{"compound": "a shorted capacitor of polar (Pca21) HfO2 (001) between Ti-ended TiN(111) electrodes", "system": "8 cation planes thick, rock-salt TiN strained to fit the film, abrupt single-domain model, polarization counted from cubic fluorite, with 1/2 O removed and 1/2 F added for each outermost cation at its top interface, polarized away from the top interface", "method": "spin-polarized r2SCAN+rVV10 on geometries relaxed without spin", "remark": "not checked against measurements; includes any change in the interface's reconstruction", "energy change from the stoichiometric interface (relative to O2 and F2 at 0 K, uncorrected) [eV per O replaced]": 0.92}